Simulation summary

At the CHGNet 0.3.0 (machine-learned potential) level, the (111) facet of ceria (CeO$_{2}$) (6.2 Å thick film) shows a γ$_{surf}$ of 0.60 J/m². Experimentally, CeO2 (Fm-3m) has a mean surface energy of 1.16 J/m² (surface enthalpy, anhydrous surface, averaged over facets, calorimetry on nanoparticles). According to HSE06, a (101)-oriented film of W$_{2}$Cr (approx. thickness: 12 Å, orientation: {310} (parent cubic basis)) has a calculated energy gap of 0.00 eV. At the HSE06 level, Mo incorporated on the Ti sublattice (Mo$_{\mathrm{Ti}}$) in half-Heusler TiPtGe (F$\bar{4}$3m) (site fraction 1/8) (remark: doubtful) shows a calculated widest gap in the density of states around E$_{F}$ of 0.662 eV. According to r²SCAN, tetragonal MgLaPd$_{2}$Al (100) (P4/nmm) (10.7 Å thick film) has a γ$_{surf}$ of 1.07 J/m². At the r²SCAN level, Ba2Sb2AsP3 (P1) shows a mean bond length at the P site for 2-fold coordination of 2.400 Å. According to optPBE-vdW, tetragonal LaRuSn$_{3}$ (100) (I4mm) (7.1 Å thick film) has a work function φ of 4.20 eV. According to MGGAC, tetragonal CaPb (P4/mmm) (remark: doubtful) has a mean carrier speed at the Fermi energy of 10.57 10⁵ m/s. At the PBEsol+D3 level, a neutral interstitial H atom (H$_{\mathrm{i}}$) in monoclinic Cd$_{2}$Zn$_{3}$STe$_{4}$ (Cm) (40-atom supercell) shows a calculated E$_{LUMO}$ − E$_{HOMO}$ of 0.000 eV.